{"compound": "gaseous YCl3(C2H4)", "system": "name: trichloro(ethylene)yttrium", "method": "ωB97M-V without VV10//ωB97X-D3(BJ)", "molecular dipole moment [D]": 3.88}
{"compound": "gaseous NH2SiH2OSiH2OH", "method": "ωB97X-D3(BJ)", "molecular dipole moment [D]": 2.98}
{"compound": "gaseous SiF4(py)", "system": "name: tetrafluoro(pyridine)silicon", "method": "ωB97M-V without VV10//ωB97X-D3(BJ)", "molecular dipole moment [D]": 7.82}
{"compound": "gaseous [In(vinyl)Cl2]2", "method": "PBE0-D3(BJ)", "μ [D]": 0.92, "HOMO eigenvalue [eV]": -8.45, "calculated ε_LUMO − ε_HOMO [eV]": 6.82, "zero-point vibrational energy [kJ mol⁻¹]": 232.6, "entropy at 298 K and standard pressure [J/(mol K)]": 573, "harmonic wavenumber of the most intense infrared absorption [1/cm]": 239}
{"compound": "gaseous Hf(SiH3)(OMe)3", "system": "name: trimethoxo(silyl)hafnium", "method": "ωB97M-V without VV10//ωB97X-D3(BJ)", "molecular dipole moment [D]": 4.01}
{"compound": "single gas-phase pair of neutral Li and Br atoms", "system": "lowest electronic state found, positive when Br carries the partial positive charge", "method": "scalar-relativistic r2SCAN", "electric dipole moment at an internuclear distance of 0.35 Å [D]": 4.85, "electric dipole moment at an internuclear distance of 0.4 Å [D]": 4.85, "electric dipole moment at an internuclear distance of 0.45 Å [D]": 4.08, "electric dipole moment at an internuclear distance of 0.5 Å [D]": 3.25, "electric dipole moment at an internuclear distance of 0.6 Å [D]": 2.37, "electric dipole moment at an internuclear distance of 0.7 Å [D]": 1.79}
{"compound": "gaseous TeOBr", "system": "name: bromooxotellurium", "method": "ωB97M-V without VV10//ωB97X-D3(BJ)", "molecular dipole moment [D]": 3.20}
{"compound": "single gas-phase pair of neutral Ca and Cs atoms", "system": "lowest electronic state found, positive when Cs carries the partial positive charge", "method": "scalar-relativistic r2SCAN", "electric dipole moment at an internuclear distance of 1.2 Å [D]": 1.06, "electric dipole moment at an internuclear distance of 1.3 Å [D]": -0.43, "electric dipole moment at an internuclear distance of 1.4 Å [D]": -0.29, "electric dipole moment at an internuclear distance of 1.5 Å [D]": -0.69, "electric dipole moment at an internuclear distance of 1.6 Å [D]": -0.03, "electric dipole moment at an internuclear distance of 1.8 Å [D]": 0.97}